Computed values

NH2- and NH-terminated a-Si3N4 (rearranged structure), recoil ejection of N from the surface, outward normal impulse on the nitrogen atom, bound to the surface via 3 silicon neighbors and recessed 2.80 Å from the highest atom, recoil energy 11.79 eV, one trajectory in a 1.16 nm² cell at 0 K / r2SCAN molecular dynamics (remark: a learned potential made the glass) / magnetisation integrated within the N's atomic spheres at t = 4.35 fs: 0.00 Bohr magnetons / magnetisation integrated within the N's atomic spheres at t = 9.57 fs: 0.00 Bohr magnetons / magnetisation integrated within the N's atomic spheres at t = 17.35 fs: 1.30 Bohr magnetons / magnetisation integrated within the N's atomic spheres at t = 27.85 fs: 1.64 Bohr magnetons / magnetisation integrated within the N's atomic spheres at t = 41.35 fs: 1.83 Bohr magnetons / magnetisation integrated within the N's atomic spheres at t = 57.85 fs: 1.89 Bohr magnetons